Simulation summary

According to HSE06 on r2SCAN geometries, an O atom (bonded to 1 In, 1 Ga and 1 Zn; 3.21 Å from the defect) at an O vacancy holding one H (charge +1; as H on metal; the missing O was bonded to 2 Ga and 1 Zn; nearest metals Ga at 1.8 Å, Zn at 1.8 Å, Ga at 2.9 Å, Zn at 3.8 Å and Ga at 3.9 Å) in InGaZnO₄ in the amorphous state (remark: such values missed their lab check; a learned potential made the glass) has a C_Q(¹⁷O) of 5.30 MHz.
According to r²SCAN, an O atom (bonded to 1 Ga and 2 Zn at 1.85 to 1.95 Å) in amorphous 1:3:2 indium-gallium-zinc oxide (defect-free, quenched sample 1) (remark: such values missed their lab check; a learned potential made the glass) has a C_Q(¹⁷O) of 4.37 MHz and a ηQ of 0.78.
At the r²SCAN level, an O atom (bonded to 1 In and 2 Ga; 2.69 Å from the defect) at interstitial H (charge -1; as a hydroxyl; nearest metals Ga at 2.3 Å, Zn at 2.3 Å, In at 2.6 Å, Ga at 2.8 Å and Ga at 3.0 Å) in amorphous 1:2:1 indium-gallium-zinc oxide (remark: such values missed their lab check; a learned potential made the glass; it may ionize in a larger cell; metals trap two of the electrons, and in HSE06 such forms are almost never as stable as charge +1) shows a C_Q(¹⁷O) of 4.13 MHz and a ηQ of 0.73.
According to HSE06 on r2SCAN geometries, an O atom (bonded to 2 In and 1 Ga; 2.88 Å from the defect) at an O vacancy holding two H (charge +2; as one H on metal and a hydroxyl; the missing O was bonded to 1 In and 2 Ga; nearest metals In at 2.0 Å, Ga at 2.2 Å, Ga at 2.2 Å, Ga at 3.2 Å and In at 3.3 Å) in amorphous In-Ga oxide (In:Ga = 1:1) (remark: such values missed their lab check; a learned potential made the glass; the structure isn't a minimum in HSE06) has a C_Q(¹⁷O) of 3.70 MHz.
According to LAK on r2SCAN geometries, an O atom (bonded to 1 In and 3 Zn; 3.70 Å from the defect) at interstitial H (charge +1; as a hydroxyl; nearest metals Zn at 2.5 Å, Zn at 2.5 Å, Zn at 2.6 Å, Zn at 2.7 Å and Ga at 3.2 Å) in amorphous 1:1:4 indium-gallium-zinc oxide (remark: such values missed their lab check; a learned potential made the glass) has a C_Q(¹⁷O) of 1.44 MHz.
At the LAK on r2SCAN geometries level, an O atom (bonded to 3 In and 1 Zn at 2.12 to 2.19 Å) in amorphous 5:1:6 indium-gallium-zinc oxide (defect-free, quenched sample 2) (remark: such values missed their lab check; a learned potential made the glass; the sign means little, as η is near 1) shows a C_Q(¹⁷O) of -3.23 MHz.
At the HSE06 on r2SCAN geometries level, an O atom (bonded to 2 In, 1 Ga and 1 Zn; 2.86 Å from the defect) (the lower in coupling of 2 such) at an O vacancy holding one H (charge +1; as H on metal; the missing O was bonded to 2 In and 1 Zn; nearest metals In at 2.1 Å, In at 2.1 Å, Zn at 2.2 Å, In at 3.2 Å and Zn at 3.2 Å) in amorphous In-Ga-Zn oxide (In:Ga:Zn = 5:1:3) (remark: such values missed their lab check; a learned potential made the glass) shows a C_Q(¹⁷O) of -1.48 MHz.
According to HSE06 on r2SCAN geometries, an O atom (bonded to 2 In and 1 Ga at 1.86 to 2.19 Å) in amorphous In-Ga-Zn oxide (In:Ga:Zn = 4:2:3) (defect-free, quenched sample 6) (remark: such values missed their lab check; a learned potential made the glass) has a C_Q(¹⁷O) of 4.37 MHz.